A 2D slab of Sb<sub>2</sub>Se<sub>3</sub> was studied in r²SCAN+D3(BJ), where its ionization energy equals 5.5 eV.
spinel CoFe2O4 in Fd-3m was studied in DFT-LDA (remark: doubtful: the run may have ended in a false, metastable or unconverged electronic or spin state), where its mean density of states in a window of roughly ±0.4 eV centred on E<sub>F</sub> equals 1.142 states/eV per atom, its spin polarization near the Fermi level equals -78.38 % and its largest local magnetic moment (spin contribution) equals 2.118 μB.
A 2D slab of SnO (ε = +3% along the shortest lattice translation, zero transverse strain) was studied in DFT-LDA, where its electron affinity (EA) equals 2.8 eV.
Within MACE-MPA-0 (machine-learned potential), monoclinic InCu<sub>7</sub>O<sub>4</sub> in No. 10 ([001] axis strained uniaxially by -1%) is found to have a strain energy of 0.133 meV atom⁻¹ and a uniaxial tensile stress (negative in compression) of -0.298 GPa.
Within DFT (PBEsol), orthorhombic Ba<sub>2</sub>SrSn<sub>3</sub>O<sub>9</sub> in No. 65 (remark: doubtful) is found to have a hole conductivity effective mass (directional harmonic mean) of 0.954 m_0.
trigonal HfCrN<sub>2</sub> in No. 156 was studied in DFT (PBE) (remark: not the ground state), where its net spin moment equals 0.6 Bohr magnetons per atom.
Within DFT (PBEsol), trigonal MgZn<sub>3</sub>O<sub>4</sub> in No. 156 (-1.6% biaxial strain parallel to (0001)) is found to have a hole conductivity effective mass (directional harmonic mean) of 0.636 m_0, a strain energy of 4.267 meV atom⁻¹ and an average in-plane normal stress (+ tensile, − compressive) of -3.496 GPa.
MgZn5S6 in R3 was studied in SevenNet-0 (machine-learned potential), where its formation energy from the elements equals -0.9 eV atom⁻¹.
Within DFT (PBEsol), SrSnMoO6 in P312 (on the lattice of CaSnMoO6) is found to have a mean nearest-neighbour distance of 1.987 Å and a mean distance d<sub>avg</sub> of the 6 nearest atoms from the Sr site of 2.450 Å.
Within PET-OMat-S (machine-learned potential), hexagonal ThCoPb in No. 189 is found to have a formation energy from the elements of -0.3 eV atom⁻¹.
SrMgF4 in P4/nmm was studied in DFT (PBEsol), where its formation energy from the elements equals -3.6 eV atom⁻¹.
Within DFT (PBEsol), trigonal Zn<sub>8</sub>S<sub>5</sub>Se<sub>3</sub> in No. 156 (+3% biaxial strain parallel to (0001)) is found to have a calculated minimum direct energy gap of 1.333 eV.